Computed values

Crystal & Symmetry & Case & Functional & Remark & Result \\
\hline
cubic Co4Mn3Fe & No. 229 & - & r²SCAN & - & elastic stiffness constant C13 146.9 GPa; elastic stiffness constant C33 326.6 GPa; elastic stiffness constant C44 142.7 GPa; largest atomic spin magnetic moment 3.073 μB; Poisson's ratio ν_H in the Hill approximation 0.259; aggregate compressional wave velocity V_P 6.644 km/s \\
tetragonal MnCo3Pt2Ni2 & No. 115 & - & LDA & - & elastic stiffness constant C13 165.6 GPa; elastic stiffness constant C33 301.4 GPa; elastic stiffness constant C44 151.5 GPa; largest atomic spin magnetic moment 2.771 μB; magnetocrystalline anisotropy K per atom (K > 0 for an easy axis) -0.200 meV per atom; K_MCA (> 0 for an easy axis) -2.786 MJ/m³ \\
trigonal TlHgSbBr6 & No. 149 & - & PBEsol & - & elastic stiffness constant C13 12.31 GPa; elastic stiffness constant C33 14.86 GPa; elastic stiffness constant C44 5.98 GPa; Poisson's ratio ν_H in the Hill approximation 0.369; aggregate compressional wave velocity V_P 2.025 km/s; polycrystalline transverse sound velocity 0.923 km/s \\
tetragonal Pt2CoAl4 & No. 123 & - & HSE06 & - & elastic stiffness constant C13 122.3 GPa; elastic stiffness constant C33 226.9 GPa; elastic stiffness constant C44 84.29 GPa; largest atomic spin magnetic moment 1.689 μB; Poisson's ratio ν_H in the Hill approximation 0.302; aggregate compressional wave velocity V_P 5.347 km/s \\
rhombohedral W2CrMn3 & No. 166 & - & r²SCAN & doubtful & elastic stiffness constant C13 99.91 GPa; elastic stiffness constant C33 409.2 GPa; elastic stiffness constant C44 122.0 GPa; largest atomic spin magnetic moment 2.248 μB; Poisson's ratio ν_H in the Hill approximation 0.207; aggregate compressional wave velocity V_P 5.439 km/s \\
tetragonal MoRh2 & No. 139 & - & HSE06 & - & elastic stiffness constant C13 180.0 GPa; elastic stiffness constant C33 492.4 GPa; elastic stiffness constant C44 168.9 GPa; Poisson's ratio ν_H in the Hill approximation 0.276; aggregate compressional wave velocity V_P 6.404 km/s; polycrystalline transverse sound velocity 3.560 km/s \\
LuRhH6 & R-3m & - & r²SCAN & - & elastic stiffness constant C13 48.09 GPa; elastic stiffness constant C33 153.2 GPa; elastic stiffness constant C44 33.08 GPa; Poisson's ratio ν_H in the Hill approximation 0.269; aggregate compressional wave velocity V_P 4.455 km/s; polycrystalline transverse sound velocity 2.506 km/s \\
tetragonal Hf2CoIr2NiAl2 & No. 115 & - & r²SCAN & - & elastic stiffness constant C13 166.7 GPa; elastic stiffness constant C33 262.1 GPa; elastic stiffness constant C44 101.0 GPa; largest atomic spin magnetic moment 1.428 μB; Poisson's ratio ν_H in the Hill approximation 0.335; aggregate compressional wave velocity V_P 4.829 km/s \\
Zr2HgAl & P4/mmm & - & r²SCAN & - & elastic stiffness constant C13 91.12 GPa; elastic stiffness constant C33 151.3 GPa; elastic stiffness constant C44 80.97 GPa; Poisson's ratio ν_H in the Hill approximation 0.316; aggregate compressional wave velocity V_P 4.485 km/s; polycrystalline transverse sound velocity 2.326 km/s \\
tetragonal GaCu2Ag & No. 123 & at the lattice parameters of AuCu2Ag & PBEsol & - & elastic stiffness constant C13 105.2 GPa; elastic stiffness constant C33 117.2 GPa; elastic stiffness constant C44 62.61 GPa; Poisson's ratio ν_H in the Hill approximation 0.381; aggregate compressional wave velocity V_P 4.015 km/s; polycrystalline transverse sound velocity 1.763 km/s \\
rhombohedral Cd2InSbO6 & No. 146 & - & PBEsol & - & elastic stiffness constant C13 105.2 GPa; elastic stiffness constant C33 181.9 GPa; elastic stiffness constant C44 61.88 GPa; Poisson's ratio ν_H in the Hill approximation 0.320; aggregate compressional wave velocity V_P 5.719 km/s; polycrystalline transverse sound velocity 2.940 km/s \\
Sn2SeO5 & P-421c & - & PBEsol & - & elastic stiffness constant C13 14.24 GPa; elastic stiffness constant C33 61.86 GPa; elastic stiffness constant C44 14.39 GPa; Poisson's ratio ν_H in the Hill approximation 0.204; aggregate compressional wave velocity V_P 2.630 km/s; polycrystalline transverse sound velocity 1.603 km/s \\